Computed values

r²SCAN+rVV10 gives K<sub>2</sub>TiO<sub>2</sub>F<sub>2</sub> in Fmm2, #42 a total (electronic + ionic) dielectric constant of 15. DFT-r2SCAN gives rubidium lanthanum tantalate (RbLaTa<sub>2</sub>O<sub>7</sub>) in P4/mmm, #123 a total (electronic + ionic) dielectric constant of 39. r²SCAN+rVV10 predicts that KAs<sub>4</sub>O<sub>6</sub>Br in P6/mmm, #191 has a total (electronic + ionic) dielectric constant of 10. r²SCAN+rVV10 gives hafnium disulfide (HfS<sub>2</sub>) in P4<sub>2</sub>/mnm, #136 a total (electronic + ionic) dielectric constant of 45. When HfS2 (CdI2 type, P-3m1) is measured, the static permittivity is 23.1 (in the basal plane, 298 K, infrared reflectance). DFT-r2SCAN predicts that LiNdTi<sub>2</sub>O<sub>6</sub> in Pmc2<sub>1</sub>, #26 has a total (electronic + ionic) dielectric constant of 36. Measurements on Li0.5Nd0.5TiO3 (alloy) find a static permittivity of 75 (ceramic, microwave frequency). DFT-r2SCAN predicts that Sr4SnW2O12 in R-3 has a total (electronic + ionic) dielectric constant of 24. DFT-HSE06 predicts that NaSrBO3 in Pnma has a total (electronic + ionic) dielectric constant of 11. DFT-HSE06 gives wurtzite aluminum nitride in P6<sub>3</sub>mc, #186 a total (electronic + ionic) dielectric constant of 8. Experiment gives it a static permittivity of 8.5 (wurtzite, approximate). r²SCAN+rVV10 gives KLiP<sub>2</sub>O<sub>6</sub> in P2<sub>1</sub>/c, #14 a total (electronic + ionic) dielectric constant of 6. DFT-r2SCAN predicts that NaMg<sub>2</sub>Se<sub>2</sub>Cl in Cmc2<sub>1</sub>, #36 has a total (electronic + ionic) dielectric constant of 6. DFT-r2SCAN predicts that Pb(SCN)Cl in Pnma has a total (electronic + ionic) dielectric constant of 31. DFT-r2SCAN gives Ti3O4(OH)4 in C2 a total (electronic + ionic) dielectric constant of 78. DFT-r2SCAN gives CaMgZr<sub>2</sub>N<sub>4</sub> in R-3m, #166 a total (electronic + ionic) dielectric constant of 59. r²SCAN+rVV10 predicts that MgGaF<sub>5</sub> in C222<sub>1</sub>, #20 has a total (electronic + ionic) dielectric constant of 6. r²SCAN+rVV10 predicts that Hg<sub>2</sub>Mo<sub>4</sub>Te<sub>3</sub>Se<sub>5</sub> in Pm, #6 has a total (electronic + ionic) dielectric constant of 15. r²SCAN+rVV10 predicts that PbGe<sub>2</sub>Br<sub>3</sub>Cl<sub>3</sub> in P1, #1 has a total (electronic + ionic) dielectric constant of 18. r²SCAN+D4 gives lutetium oxyiodide (LuOI) in P4/nmm, #129 a total (electronic + ionic) dielectric constant of 14. r²SCAN+rVV10 gives SrLaBr5 in P21/m a total (electronic + ionic) dielectric constant of 7. r²SCAN+rVV10 predicts that Pb<sub>2</sub>SnF<sub>6</sub> in Pnma, #62 has a total (electronic + ionic) dielectric constant of 32. r²SCAN+rVV10 predicts that AgPO3 in P21/c has a total (electronic + ionic) dielectric constant of 9. DFT-r2SCAN predicts that PbZn(SCN)<sub>4</sub> in C2, #5 has a total (electronic + ionic) dielectric constant of 6. DFT-r2SCAN predicts that Lu(BF<sub>4</sub>)F<sub>2</sub> in P2<sub>1</sub>/m, #11 has a total (electronic + ionic) dielectric constant of 4. DFT-r2SCAN predicts that BaSrO2 in R-3m has a total (electronic + ionic) dielectric constant of 29. DFT-r2SCAN predicts that Na13Mg4(CO3)8Cl5 in F23 has a total (electronic + ionic) dielectric constant of 6.